Relaxed structures from a DFT study of the reaction Ga(CH3)3(g) → Ga(CH3)2* + CH3* (dissociative adsorption; Ga(CH3)2 goes to the N atom and CH3 to the Ga atom) at two bonded surface atoms (bare Ga and bare N) on clean GaAs(110)

They can include metastable forms and reference structures, such as a clean host or a free molecule. Learned potentials proposed many of the starting structures, and made any amorphous part.

A slab (As29Ga30H12N), relaxed in r2SCAN+rVV10 with the first 24 atoms held:
72
Lattice="11.9806 0 0 0 11.2954 0 0 0 27.5" pbc="T T F"
H 0 0.529 6.033
H 3.994 0.529 6.033
H 7.987 0.529 6.033
H 1.997 3.73 6
H 5.99 3.73 6
H 9.984 3.73 6
H 0 6.176 6.033
H 3.994 6.176 6.033
H 7.987 6.176 6.033
H 1.997 9.378 6
H 5.99 9.378 6
H 9.984 9.378 6
As 0 1.412 7.282
As 3.994 1.412 7.282
As 7.987 1.412 7.282
Ga 1.997 2.824 7.282
Ga 5.99 2.824 7.282
Ga 9.984 2.824 7.282
As 0 7.06 7.282
As 3.994 7.06 7.282
As 7.987 7.06 7.282
Ga 1.997 8.472 7.282
Ga 5.99 8.472 7.282
Ga 9.984 8.472 7.282
Ga 3.994 5.572 9.236
Ga 3.994 11.211 9.219
Ga 7.992 11.22 9.242
Ga 11.976 11.22 9.242
As 1.994 4.167 9.289
As 5.993 4.167 9.289
As 9.984 4.164 9.3
Ga 0 5.581 9.251
Ga 7.987 5.582 9.251
As 1.992 9.808 9.291
As 5.996 9.808 9.291
As 9.984 9.796 9.302
As 3.993 1.305 11.218
As 3.993 6.978 11.249
As 0.007 1.318 11.263
As 7.981 1.318 11.263
Ga 2.01 2.744 11.252
Ga 5.977 2.744 11.252
Ga 9.984 2.731 11.267
As 0.013 6.952 11.297
As 7.974 6.952 11.297
Ga 2.004 8.399 11.27
Ga 5.983 8.4 11.271
Ga 9.984 8.366 11.275
Ga 3.994 0.011 13.338
As 9.984 4.142 13.282
As 2.033 4.153 13.272
As 5.954 4.153 13.272
Ga 3.994 5.609 13.296
As 2.021 9.838 13.278
As 5.967 9.838 13.279
As 9.984 9.821 13.259
Ga 0.01 11.227 13.315
Ga 7.979 11.227 13.315
Ga 0.012 5.553 13.363
Ga 7.976 5.552 13.364
N 3.993 1.401 14.675
Ga 2.272 2.191 14.692
Ga 5.714 2.191 14.692
Ga 1.999 7.985 14.825
Ga 5.987 7.985 14.824
Ga 9.984 7.983 14.82
Ga 9.984 2.302 14.867
As 0.134 1.126 15.459
As 7.854 1.126 15.458
As 0.002 6.8 15.496
As 3.993 6.788 15.474
As 7.985 6.801 15.495

A slab (As29C3Ga31H21N), relaxed in r2SCAN+rVV10 with the first 24 atoms held:
85
Lattice="11.9806 0 0 0 11.2954 0 0 0 27.5" pbc="T T F"
H 0 0.529 6.033
H 3.994 0.529 6.033
H 7.987 0.529 6.033
H 1.997 3.73 6
H 5.99 3.73 6
H 9.984 3.73 6
H 0 6.176 6.033
H 3.994 6.176 6.033
H 7.987 6.176 6.033
H 1.997 9.378 6
H 5.99 9.378 6
H 9.984 9.378 6
As 0 1.412 7.282
As 3.994 1.412 7.282
As 7.987 1.412 7.282
Ga 1.997 2.824 7.282
Ga 5.99 2.824 7.282
Ga 9.984 2.824 7.282
As 0 7.06 7.282
As 3.994 7.06 7.282
As 7.987 7.06 7.282
Ga 1.997 8.472 7.282
Ga 5.99 8.472 7.282
Ga 9.984 8.472 7.282
Ga 3.984 5.574 9.236
Ga 7.987 5.58 9.247
Ga 3.994 11.213 9.239
Ga 7.996 11.215 9.236
Ga 11.975 11.221 9.24
As 1.994 4.159 9.29
As 5.99 4.172 9.28
As 9.986 4.169 9.296
Ga 0.008 5.582 9.251
As 1.992 9.811 9.292
As 5.996 9.808 9.294
As 9.987 9.791 9.301
As 3.991 1.333 11.246
Ga 5.995 2.74 11.231
As 3.987 6.979 11.248
As 0.001 1.312 11.257
As 7.991 1.314 11.252
Ga 1.988 2.745 11.261
Ga 9.991 2.737 11.26
As 0.024 6.947 11.301
As 7.972 6.953 11.288
Ga 2.005 8.414 11.277
Ga 5.978 8.396 11.272
Ga 9.989 8.354 11.27
As 5.949 4.175 13.229
As 9.994 9.806 13.243
As 2.034 4.091 13.277
As 9.993 4.147 13.274
Ga 3.948 5.594 13.285
Ga 7.99 5.554 13.347
As 5.95 9.849 13.276
As 2.009 9.862 13.284
Ga 7.987 11.203 13.29
Ga 11.972 11.259 13.332
Ga 3.972 0.048 13.351
Ga 0.043 5.536 13.362
Ga 5.843 2.237 14.642
N 4.096 1.359 14.82
Ga 10.012 2.297 14.842
Ga 2.004 7.998 14.823
Ga 5.994 7.973 14.794
Ga 9.99 7.977 14.81
Ga 2.242 2.495 15.123
As 0.09 1.146 15.439
As 7.899 1.131 15.421
As 0.012 6.8 15.491
As 3.999 6.781 15.451
As 7.986 6.794 15.483
H 2.017 10.473 16.44
Ga 4.103 0.662 16.629
H 3.482 9.52 16.795
C 2.581 3.303 16.904
H 3.538 3.823 16.968
H 1.783 4.038 17.045
C 2.938 10.442 17.024
H 5.676 2.472 17.623
H 2.501 2.592 17.733
C 5.289 1.5 17.935
H 6.141 0.85 18.142
H 2.682 10.424 18.084
H 4.73 1.638 18.863

A slab (As29C3Ga31H21N), relaxed in r2SCAN+rVV10 with the first 24 atoms held:
85
Lattice="11.9806 0 0 0 11.2954 0 0 0 27.5" pbc="T T F"
H 0 0.529 6.033
H 3.994 0.529 6.033
H 7.987 0.529 6.033
H 1.997 3.73 6
H 5.99 3.73 6
H 9.984 3.73 6
H 0 6.176 6.033
H 3.994 6.176 6.033
H 7.987 6.176 6.033
H 1.997 9.378 6
H 5.99 9.378 6
H 9.984 9.378 6
As 0 1.412 7.282
As 3.994 1.412 7.282
As 7.987 1.412 7.282
Ga 1.997 2.824 7.282
Ga 5.99 2.824 7.282
Ga 9.984 2.824 7.282
As 0 7.06 7.282
As 3.994 7.06 7.282
As 7.987 7.06 7.282
Ga 1.997 8.472 7.282
Ga 5.99 8.472 7.282
Ga 9.984 8.472 7.282
Ga 3.991 5.576 9.24
Ga 3.994 11.209 9.219
Ga 7.991 11.217 9.238
Ga 11.975 11.218 9.241
As 1.994 4.166 9.289
As 5.991 4.169 9.287
As 9.985 4.166 9.299
Ga 0.003 5.584 9.255
Ga 7.986 5.582 9.252
As 1.992 9.808 9.293
As 5.995 9.805 9.293
As 9.984 9.794 9.301
As 3.989 1.303 11.22
Ga 5.971 2.74 11.245
As 0.008 1.315 11.264
As 7.98 1.322 11.255
Ga 2.007 2.747 11.256
Ga 9.989 2.731 11.262
As 0.017 6.956 11.301
As 3.992 6.982 11.253
As 7.974 6.951 11.296
Ga 2.005 8.406 11.279
Ga 5.983 8.399 11.275
Ga 9.985 8.361 11.27
As 5.951 4.172 13.249
As 9.987 9.797 13.249
Ga 4 0.007 13.339
As 2.027 4.162 13.271
As 9.99 4.163 13.265
Ga 3.983 5.627 13.311
As 2.02 9.838 13.296
As 5.965 9.824 13.281
Ga 0 11.219 13.312
Ga 7.984 11.196 13.276
Ga 0.014 5.582 13.383
Ga 7.975 5.572 13.373
N 3.987 1.4 14.682
Ga 2.269 2.202 14.687
Ga 5.669 2.244 14.676
Ga 10.063 2.354 14.86
Ga 1.994 7.988 14.855
Ga 5.977 8.04 14.931
Ga 9.974 8.05 14.944
As 7.872 1.237 15.347
As 0.148 1.121 15.468
As -0.001 6.808 15.522
As 3.983 6.784 15.488
As 7.977 6.782 15.489
H 9.801 9.995 16.114
H 5.639 10.282 16.274
H 6.438 8.871 17.075
C 6.165 9.933 17.168
C 9.513 9.863 17.167
H 9.278 8.816 17.382
Ga 7.858 10.959 17.477
H 10.377 10.157 17.765
H 5.457 9.999 17.998
H 8.79 1.637 18.845
C 7.897 1.012 18.91
H 7.021 1.662 18.877
H 7.908 0.516 19.884
